Cr on Si's site in Si2N2O [Cmc21] (charge +1, spin 1/2, about C1 symmetry, nucleus: Cr with 1 O at 1.70 Å and 3 N at 1.75 to 1.77 Å, part of the defect and with the most spin) was studied in hybrid DFT (HSE06) (remark: transition-metal guests' couplings missed their lab check; the orbital term is left out, and may be large), where its weakest principal component of the chromium-53 hyperfine interaction equals -20.9 MHz, its ⁵³Cr A-tensor principal component of second-largest magnitude equals 21.9 MHz, its largest-magnitude principal value of the ⁵³Cr hyperfine tensor equals 59.2 MHz and its core-electron part of the ⁵³Cr isotropic HFCC equals 61.2 MHz.
Within hybrid DFT (HSE06), vanadium replacing Ti in anatase (titanium dioxide) (charge -1, spin 1, about C2v symmetry, nucleus: V with 6 O at 1.93 to 2.07 Å, part of the defect and with the most spin) is found to have a Voronoi spin population of the atom of 1.801 electrons, a Ns↑ − Ns↓ in the atom's PAW sphere of 0.010 electrons, an integrated p spin density inside the atomic PAW sphere of 0.014 electrons and a d-orbital spin population in the atom's PAW sphere of 1.778 electrons.
Within PBEsol on HSE06 geometries, a Si dangling bond (backed by two Si and one O) (charge +1; 1.0 Å into the Si from the Si/SiO2 interface at the channel's upper face; nearest its centre are Si at 0.0 Å, O at 1.6 Å and Si at 2.3 Å) in a stack of Al2O3 on SiO2/Si(001) (remark: atoms' shifts narrowly missed their lab check; one small model of the interface) is found to have an initial-state Si 2p core-electron binding energy shift (ΔCEBE) induced by the defect on one atom lying 4.0 Å from its centre, the higher in value of 2 classes at that radius of 0.43 eV and a defect-induced initial-state O 1s core-level shift for one atom 4.1 Å from the defect center of 0.40 eV.
Within binary-encounter-Bethe (BEB) theory on G0W0 levels//ωB97X-D3(BJ), gaseous GaMe(Me-amd) (name: (N,N'-dimethylacetamidinato)(methyl)gallium) (remark: not checked against measurements) is found to have an electron ionization (EI) cross-section peak energy of 73 eV.
Within r2SCAN+rVV10//rev-vdW-DF2, SiH3N(CH3)2 adsorbed on Co/Si-terminated CoSi(100) precovered with 1.9 (EtCp) per nm² (A = 1.56 nm²) (remark: the same calculation in rev-vdW-DF2 missed its lab check on clean surfaces; an adsorbed state may be short-lived; it may split as it lands; the slab's lower magnetic state isn't used; the clean surface's cell may differ in width) is found to have a change in adsorption energy relative to the clean surface (positive = weaker binding) of 0.66 eV.
Ta(CH3)2(NH)Cl2(ads) → Ta(CH3)2Cl2(ads) + NH(ads) on ε-TaN(10-11) (N termination) was studied in harmonic transition-state theory on optB88-vdW//rev-vdW-DF2 (remark: the same calculation in rev-vdW-DF2 missed its lab check on barriers; the barrier may be far too high, as the path may not begin at the reactant's lowest pose; only an estimate, as no saddle converged), where its log10 of the forward rate constant in s⁻¹ at 200 °C equals 7.8, its log10 of the forward rate constant in s⁻¹ at 300 °C equals 8.9, its log10 of the forward rate constant in s⁻¹ at 400 °C equals 9.7 and its log10 of the reverse rate coefficient in s⁻¹ per surface site at 300 °C, for unit coverages of the reacting species equals 4.7.
Within r2SCAN+rVV10, wurtzite GaN co-doped with Mg (6.25% of cation sites) and W (2.08% of cation sites) (stress-free, one Ga44Mg3WN48 SQS, most favourable unconstrained ferroelectric reversal path identified in a cell of 48 f.u.) (remark: not checked against measurements) is found to have a ferroelectric switching barrier of 107.0 meV per formula unit.
Within rev-vdW-DF2, the elementary step CH4* → CH3* + H* on the Al/Cu-terminated θ-CuAl2(101) surface (remark: not checked against measurements) is found to have a ΔEr (each adsorbed species calculated separately) of 0.14 eV.
Ge (Fd-3m) with Mg on 3.12% of the Ge sites (1.4×10²¹ cm⁻³) (periodic array of neutral dopants, at the undoped r2SCAN lattice) was studied in DFT (r2SCAN) (remark: not checked against measurements), where its theoretical energy gap change attributable purely to doping-induced lattice strain equals -0.044 eV.
the outward N diffusion step at the NiSi(010) surface terminated by Ni and Si (axis order b < a < c, 1.7 nm⁻² of N, most stable site (depth ≤ 2.15 Å) to most stable surface site) was studied in r2SCAN+rVV10 on rescaled rev-vdW-DF2 geometries (remark: not checked against measurements; a host atom moved far off its site; metastable, as a structure with a displaced host atom lies lower; a whole plane shifted sideways, so it may depend on the slab's size), where its overall energy barrier without zero-point correction equals 0.11 eV.
Within r2SCAN+rVV10, the band of the scissor of NH2 bonded to Si (mixed with the scissor of NH2 bonded to Hf; one mode per cell) at the reacting site before the step N-Hf(NH2)(NMe2)2* + NH3 → N-Hf(NH2)2(NMe2)* + HNMe2 (earlier: Hf(NMe2)4 binds at N-H and loses NMe2 as HNMe2, then NH3 replaces the grafted group's NMe2 with NH2, releasing HNMe2) on β-Si3N4(0001) with 6.0 NH2 and 6.0 NH per nm² (1.5 nm² cell) (remark: such values missed their lab check in r2SCAN+rVV10) is found to have a harmonic vibrational wavenumber ν̃ of 1545 cm⁻¹ and an ω_harm (D in place of H) of 1147 cm⁻¹.
The etch step (*Ge)(*GeH)2Ge(OH) + H2O(g) → (*Ge)(*GeH)Ge(OH)2 + *GeH2 (H2O breaking the Ge-Ge chain bond) on Ge(110), with one H on each top Ge atom (1.36 nm² cell) was studied in r2SCAN+rVV10, where its length of the new germanium–oxygen bond in the reaction product equals 1.80 Å and its length of the new germanium–hydrogen bond in the reaction product equals 1.53 Å.
Within r2SCAN with semicore states, an O atom (bonded to 3 In and 1 Ga at 1.86 to 2.32 Å) in amorphous In-Ga-Zn oxide (In:Ga:Zn = 1:2:1) (defect-free, quenched sample 5) (remark: such values missed their lab check; a learned potential made the glass; the sign means little, as η is near 1) is found to have a ¹⁷O quadrupole coupling constant (C_Q) of -2.47 MHz.
A freestanding 1.06 nm (100) film of titanium nitride (TiN) [Fm-3m] (5 atomic layers thick, top surface covered by an ordered oxygen overlayer at 5.6 atoms nm⁻²) was studied in RPBE on rescaled r2SCAN geometries (remark: partly reconstructed from the ideal cut), where its DOS at EF per conductor atom equals 0.403 states/(eV atom).
An O atom (neighbours Ga at 1.91 Å (which has 3 O), In at 2.20 Å (6 O), In at 2.22 Å (5 O), In at 2.31 Å (6 O); 2.61 Å from the defect) at an O vacancy with one H 3.5 Å away (charge -1; as H on metal; the missing O was bonded to 2 In and 1 Ga; the metals nearest to the vacant site are In at 1.7 Å, In at 1.8 Å, In at 2.1 Å, In at 3.0 Å and In at 3.6 Å) in amorphous In-Ga-Zn oxide (In:Ga:Zn = 4:1:1) was studied in LAK on r2SCAN geometries (remark: such values missed their lab check; a learned potential made the glass; it may ionize in a larger cell; metals trap two of the electrons, and in HSE06 such forms are almost never as stable as charge +1), where its ¹⁷O quadrupole coupling constant (C_Q) equals -0.90 MHz and its ηQ equals 0.63.
Within LAK ΔSCF on r2SCAN geometries, a W atom (bonded to 1 H at 1.85 Å, 2 O at 2.14 to 2.18 Å and 6 W at 2.70 to 3.29 Å; bonded to the added H; in the electrode's outer plane) at interstitial H (1.2 Å outside the electrode's outer plane) in a stack of W(110)–amorphous HfO2–W(110) junction with O added at an areal density of 6.2 nm⁻² (remark: atoms' shifts narrowly missed their lab check; one small model of the interface; the stack has a lower, rebuilt form) is found to have a W 4f7/2 CEBE (zero at EF, scale calibrated to one measured line) of 31.64 eV and a ΔBE of W 4f (reference: mean line inside the electrode, defect absent) of 0.48 eV.
The N_{P}–V_{Ga} center in gallium phosphide (GaP) (charge -1, spin 1, about C3v symmetry, nucleus: N with 3 Ga at 1.91 Å, part of the defect, 4.12 Å from the atom with the most spin) was studied in hybrid DFT (HSE06), where its ¹⁴N isotropic hyperfine coupling constant equals -0.39 MHz, its ¹⁴N anisotropic hyperfine constant b (A∥ = a + 2b) equals -0.01 MHz, its ¹⁴N NQCC equals -3.39 MHz, its quadrupolar asymmetry parameter ηQ equals 0.00, its Voronoi spin population of the atom equals 0.004 electrons and its integrated p spin density inside the atomic PAW sphere equals 0.002 electrons.
O interstitial near the interface of SiO2 and Si0.75Ge0.25(001) strained to Si (1.8 Å into the Si0.75Ge0.25 from interface 1, bonded to 2 Si at charge 0, bonded to 2 Si at charge -2, Fermi level at the VBM of Si0.75Ge0.25, against O2 molecules) was studied in HISS (remark: one site in one model; its rebonding leaves an atom further out short of a bond; its depth differs with its charge; not checked against measurements), where its defect formation energy E_f for q = -1 equals 0.20 eV.
hydrolytic cleavage of the Ge–O bond in a Ge(OH)3-OSiH3 cluster representing the oxide of SiGe in water (1 further explicit water, in pure water, an alternative to the lowest path found, associative path) was studied in ωB97M-V/SMD//B3LYP-D4 (remark: this method missed its lab check), where its effective activation Gibbs energy at 25 °C (maximum rise above the lowest preceding minimum, reactants included) equals 79.4 kJ mol⁻¹.
One HF molecule in borosilicate glass with an atomic ratio B:Si = 4:15 (modeled as Si30B8O72) (at one cell's bottleneck, in a ring of 8 Si and 8 O atoms, centred 2.22 Å from the nearest atom of the undisturbed glass, closest contact H to O 1.70 Å) was studied in r2SCAN+rVV10 (remark: the glass is a bond-switching model), where its hop distance over the barrier equals 3.1 Å, its largest net host-atom displacement for the hop across the barrier equals 0.4 Å, its migration energy Em for that individual jump from its shallower side, computed with coarser settings equals 0.21 eV and its migration energy Em for that individual jump from its deeper side, computed with coarser settings equals 0.22 eV.
A surface Si atom (bonded to 2 Ge and Si, and to Mo of the adsorbate; 0.5 Å below the adsorbate-free surface's top heavy atom) beside reacted Mo(CO)6 (split into C5MoO5 (on Ge and Si) and CO (on Si)) on clean p(2×2)-reconstructed Si0.5Ge0.5(100) surface with asymmetric dimers (surface coverage 0.82 nm⁻²) was studied in r2SCAN on r2SCAN+rVV10 geometries (remark: one random arrangement of the alloy; other products may be lower), where its Si Bader charge (ground state) equals 0.11 e and its final-state partial charge on Si from Bader analysis, including the charge of the core hole equals -0.79 e.
Within RPBE on r2SCAN+rVV10 geometries, a shorted capacitor of polar (Pca21) ZrO2 (111) between Ru(0001) electrodes (6 cation planes thick, hcp Ru strained to fit the film, abrupt single-domain model, polarization counted from cubic fluorite, polarized from bottom to top, with one O vacancy just under cation plane 6 from the bottom (by its place in the cubic fluorite), on a site that is threefold in the bulk, one per 46 Å², neutral cell) (remark: not checked against measurements) is found to have an E_f(vacancy) (vs. O2 at 0 K, uncorrected) of 4.12 eV.
A freestanding 0.42 nm (110) film of platinum dialuminide (PtAl2) [Fm-3m] (2-monolayer film, J ∥ [1-10], 300 K) was studied in RPBE on rescaled r2SCAN geometries (remark: not checked against measurements), where its ballistic conductance per unit width at E − EF = -0.2 eV equals 4.70 G₀/nm, its ballistic conductance per unit width at E − EF = -0.1 eV equals 4.47 G₀/nm, its ballistic conductance per unit width at E − EF = +0.1 eV equals 5.44 G₀/nm and its ballistic conductance per unit width at E − EF = +0.2 eV equals 4.59 G₀/nm.
substitutional Ge_(1−x)Zn_x (Fd-3m, x = 3.12%, [Zn] = 1.4×10²¹ cm⁻³) (neutral dopants on a regular lattice, r2SCAN cell of the dopant-free crystal, SOC off, L valley used for the CBM) was studied in HSE06 on r2SCAN geometries (remark: not checked against measurements), where its VBM shift upon doping, with host-core alignment equals 0.355 eV, its unfolded weight at the valence band edge Ev equals 89 %, its Zn-projected weight of the valence-band edge equals 5.1 %, its doping-induced conduction band edge shift (aligned at the host cores) equals 0.155 eV, its spectral weight PKm(k) of the conduction band edge state equals 93 % and its Zn contribution to the conduction band minimum equals 1.3 %.